Compound  System  Theory  Net spin on the atom (in its Voronoi cell) [electrons]
Si-I  B-Mn pair (B$_{Si}$–Mn$_{i}$), charge +1, spin 5/2, about C3v symmetry, nucleus: Si with 1 B at 2.18 Å, 3 Si at 2.37 to 2.48 Å and 1 Mn at 2.60 Å, 2.6 Å from the atom with the most spin, mean of 3 alike  DD-PBE0 on HSE06 geometries  0.057